DFT results

Q: What does HSE06//r2SCAN+rVV10 give for HCl/4H-SiC(112̄0) at 11.2 HCl nm⁻², from the clean surface (lateral cell area of 1.07 nm²) (remark: a rebuilt layer, which a real surface needn't reach; r2SCAN+rVV10 missed its lab check on level shifts)?
A: The vacuum level offset between the modified and unmodified surfaces (modified minus unmodified), referenced to the bulk-like region of the slab is 0.94 eV.

Q: What does r2SCAN+rVV10 give for GaN(10-10), with one NH2 on each top Ga and one H on each top N, after replacing 6.1 NH2 per nm² by Cl (0.99 nm² cell)?
A: The vacuum level offset between the modified and unmodified surfaces (modified minus unmodified), referenced to the bulk-like region of the slab is 2.35 eV.

Q: What does r2SCAN+rVV10 give for Cl-passivated Ge(100)-(2×1), one Cl per dimer atom, with 1.6 O per nm² adsorbed (lateral cell area of 1.28 nm²) (remark: a rebuilt layer, which a real surface needn't reach; this method missed its lab check on level shifts)?
A: The vacuum level offset between the modified and unmodified surfaces (modified minus unmodified), referenced to the bulk-like region of the slab is 0.12 eV.

Task: estimate the RPBE//r2SCAN+rVV10 result for initially bare rutile GeO2(110), after adsorbing 1.9 HCl per nm² (1.07 nm² cell) (remark: sensitive to the slab's thickness).
Answer: vacuum level offset between the modified and unmodified surfaces (modified minus unmodified), referenced to the bulk-like region of the slab -0.15 eV